Computed values

Task: estimate the HSE06 hybrid DFT result for ScAlGe(100) in C2/m (12.3 Å film).
Answer: calculated band gap 0.00 eV

Q: What does DFT (PBEsol) give for a (10-10) film of Sc6Zr2Ag (about 15 Å thick (on the ordered crystal's own axes))?
A: The calculated band gap is 0.00 eV.

Q: What does AM05 give for ordered LiGaSe0.5Te1.5 in C2?
A: The calculated band gap is 1.78 eV.

Q: What does HSE06 hybrid DFT give for V3Cr2 in I4/mmm?
A: The calculated band gap is 0.00 eV.